Computed values

Calculations on Si₃H₈* dissociation to SiH₃SiH₂SiH₂* + H* on the (10-12) face of Si-terminated NbSi₂ carrying 3.9 N(CH₃)₂ per nm² (supercell area of 1.53 nm²) with optB88-vdW//rev-vdW-DF2 (remark: the same calculation in rev-vdW-DF2 missed its lab check on clean surfaces' barriers; the surface itself rearranges; the layer rearranges into a higher form than its reference, and a lower one may exist; it binds differently on the clean surface) yield a difference in gas-referenced transition-state energy between the covered and clean surfaces (covered − clean) of 0.93 eV. With RPBE//rev-vdW-DF2, we obtain for the reaction MoCl5* + Al* → MoCl4* + AlCl* on Mo(110) precovered with 14.3 Al per nm² (1.12 nm² cell) (remark: a lower path, on which other bonds change too, may exist; the clean surface's value is doubtful) a difference in gas-referenced transition-state energy between the covered and clean surfaces (covered − clean) of 2.20 eV. With optB88-vdW//rev-vdW-DF2, we obtain for the reaction Ni(tmeda)Cl2* → NiCl2* + tmeda* on Al/Ni-terminated NiAl(110) precovered with 11.0 H per nm² (1.64 nm² cell, tmeda: tetramethylethylenediamine) (remark: the same calculation in rev-vdW-DF2 missed its lab check on clean surfaces' barriers; the clean surface's value is doubtful; only an estimate, as no saddle converged; it binds differently on the clean surface) a difference in gas-referenced transition-state energy between the covered and clean surfaces (covered − clean) of -0.10 eV. Calculations on dissociation of adsorbed Mo(CO)₆ into adsorbed Mo(CO)₅ and CO on the Si-terminated (112) surface of tetragonal MoSi₂ carrying 19.4 Mo atoms per nm² (supercell area of 1.65 nm²) with optB88-vdW//rev-vdW-DF2 (remark: the same calculation in rev-vdW-DF2 missed its lab check on clean surfaces' barriers; only an estimate, as no saddle converged; the clean surface's value is doubtful) yield a difference in gas-referenced transition-state energy between the covered and clean surfaces (covered − clean) of -5.01 eV. With optB88-vdW//rev-vdW-DF2, we obtain for the reaction Ru(dmbd)(CO)3* → Ru(CH3C(CH)C(CH2)CH3)(CO)3* + H* on Ru(10-15) precovered with 11.8 H per nm² (1.69 nm² cell, dmbd: 2,3-dimethylbutadiene) (remark: the same calculation in rev-vdW-DF2 missed its lab check on clean surfaces' barriers; the clean surface was searched harder than the layer; it binds differently on the clean surface) a difference in gas-referenced transition-state energy between the covered and clean surfaces (covered − clean) of 2.54 eV. With optB88-vdW//rev-vdW-DF2, we obtain for the surface reaction SiH₂I₂_ad → SiHI₂_ad + H_ad on Si-terminated CoSi₂(111) in the presence of 9.0 coadsorbed Cl per nm² (supercell area of 1.12 nm²) (remark: the same calculation in rev-vdW-DF2 missed its lab check on clean surfaces' barriers; the surface itself rearranges; the layer rearranges into a higher form than its reference, and a lower one may exist; may include a further rebuilding of the surface; the clean surface's value is doubtful) a difference in gas-referenced transition-state energy between the covered and clean surfaces (covered − clean) of 1.74 eV. With optB88-vdW//rev-vdW-DF2, we obtain for the reaction Rh(cod)(Cp)* + O* → Rh(cyclo[CCHCHCHCH])(cod)* + OH* on Rh(211) precovered with 7.9 O per nm² (1.78 nm² cell, cod: 1,5-cyclooctadiene) (remark: the same calculation in rev-vdW-DF2 missed its lab check on clean surfaces' barriers; the layer rearranges into a higher form than its reference, and a lower one may exist; the clean surface's cell may differ in width) a difference in gas-referenced transition-state energy between the covered and clean surfaces (covered − clean) of 2.55 eV. Calculations on adsorbed AlH(CH₃)₂ splitting into adsorbed AlH(CH₃) and adsorbed CH₃ on the Al-terminated (110) facet of Al₃Ti, precovered with 3.6 N(CH₃)₂ nm⁻² (supercell area of 1.4 nm²) with r2SCAN+rVV10//rev-vdW-DF2 (remark: the same calculation in rev-vdW-DF2 missed its lab check on clean surfaces' barriers; the saddle has no imaginary mode on a rigid slab; the layer rearranges into a higher form than its reference, and a lower one may exist; it binds differently on the clean surface; the clean surface's value is doubtful; the top lies below the separated reactants or products) yield a difference in gas-referenced transition-state energy between the covered and clean surfaces (covered − clean) of 0.41 eV. With r2SCAN+rVV10//rev-vdW-DF2, we obtain for the reaction IrCp(CO)2* → IrCp(CO)* + CO* on Ir(111) precovered with 5.6 NH per nm² (supercell area of 1.61 nm²) (remark: the same calculation in rev-vdW-DF2 missed its lab check on clean surfaces' barriers; the layer has a lower arrangement that the search missed; counts from the reactant's rearranged layer; the top may be too high, as its layer is in a higher form than the reactant's; the search may have missed a lower arrangement of the layer; it binds differently on the clean surface) a difference in gas-referenced transition-state energy between the covered and clean surfaces (covered − clean) of 1.47 eV. With optB88-vdW//rev-vdW-DF2, we obtain for the reaction Si3H8* + F* → SiH3SiH2SiH2* + HF* on Si-terminated TaSi2(10-12) precovered with 15.7 F per nm² (1.53 nm² cell) (remark: the same calculation in rev-vdW-DF2 missed its lab check on clean surfaces' barriers; the layer has a lower arrangement that the search missed; the barrier may be far too high, as the path may not begin at the reactant's lowest pose; the surface itself rearranges; the layer rearranges into a higher form than its reference, and a lower one may exist; the search may have missed a lower arrangement of the layer; may include a further rebuilding of the surface; the clean surface was searched harder than the layer; it binds differently on the clean surface; the clean surface's value is doubtful) a difference in gas-referenced transition-state energy between the covered and clean surfaces (covered − clean) of 1.31 eV. Calculations on H loss from adsorbed Si₃H₈ to give SiH₃SiH₂SiH₂* and H* on the Co/Si termination of CoSi(100) after preadsorption of 8.5 Cl atoms nm⁻² (supercell area of 1.17 nm²) with rev-vdW-DF2 (remark: this method missed its lab check on clean surfaces' barriers; the surface itself rearranges; the layer rearranges into a higher form than its reference, and a lower one may exist; it binds differently on the clean surface; the clean surface's value is doubtful) yield a difference in gas-referenced transition-state energy between the covered and clean surfaces (covered − clean) of 3.79 eV. With rev-vdW-DF2, we obtain for the reaction RuCl₄* → RuCl₃* + Cl* on Ru/Si-terminated CsCl-type RuSi(110) with 4.1 N(CH₃)₂ per nm² preadsorbed (supercell area of 0.97 nm²) (remark: this method missed its lab check on clean surfaces' barriers; the saddle has no imaginary mode on a rigid slab; the surface itself rearranges; the layer rearranges into a higher form than its reference, and a lower one may exist) a difference in gas-referenced transition-state energy between the covered and clean surfaces (covered − clean) of 2.80 eV. Calculations on the reaction HCl* → Cl* + H* on Al-terminated RuAl(100) precovered with 5.6 Cl per nm² (1.07 nm² cell) with optB88-vdW//rev-vdW-DF2 (remark: the same calculation in rev-vdW-DF2 missed its lab check on clean surfaces' barriers; the search may have missed a lower arrangement of the layer; it binds differently on the clean surface; the clean surface's value is doubtful) yield a difference in gas-referenced transition-state energy between the covered and clean surfaces (covered − clean) of -0.20 eV. Calculations on the reaction AlH3(N(CH3)3)* → AlH3* + N(CH3)3* on Al-terminated θ-CuAl2(001) precovered with 1.1 hfac per nm² (1.83 nm² cell, hfac: hexafluoroacetylacetonate) with r2SCAN+rVV10//rev-vdW-DF2 (remark: the same calculation in rev-vdW-DF2 missed its lab check on clean surfaces' barriers; the saddle has no imaginary mode on a rigid slab; the clean surface's cell may differ in width) yield a difference in gas-referenced transition-state energy between the covered and clean surfaces (covered − clean) of 0.08 eV.